Crystal, Space group, Case, Theory, Remark, Result, observed
brucite-type CdH2O2, -, -, GLLB-SC, doubtful, hole mass (harmonic mean over directions) 1.321 m_e, -
Zn2SeTe, "P-4m2, tetragonal", -, r²SCAN+rVV10, -, mean electron effective mass 0.13 m_e, -
A15 V3Sb, -, -, DFT-PBEsol, -, density 7.891 g/cm³; mean distance to the nearest neighbour 2.507 Å; lattice constant a 4.871 Å; mean distance from the Sb site to its 12 nearest neighbours 2.723 Å, a = 4.941 Å (A15)
O1-lithium titanium disulfide, -, +1.6% biaxial strain parallel to (11-20), DFT-PBEsol, -, phonon-limited resistivity at 300 K 85.5 μΩ cm, -